crystal	symmetry	case	functional	remark	result
ScIn2GaN4	R3m, No. 160	In-site Si (Si_In) (site 2 of 2), 1 in 8	HSE	doubtful: it includes the strain energy of another functional's geometry	substitution energy 0.30 eV
CsCaHF2	P4/mmm	-	HSE	-	shear modulus (Hill average) 25.80 GPa; Young's modulus (Hill average) 63.51 GPa; elastic constant C11 95.71 GPa; elastic constant C12 25.82 GPa; elastic constant C13 17.60 GPa; elastic constant C33 55.28 GPa